Simulation summary

Task: estimate the RPBE result for V at the bcc Mo Σ19 (116)[11̄0] symmetric tilt boundary (one segregated atom for every 0.61 nm² of boundary) (remark: the same calculation in r2SCAN missed its lab check).
Answer: segregation energy at the most stable site, relative to a substitutional site in bulk Mo (negative = favorable segregation) -0.24 eV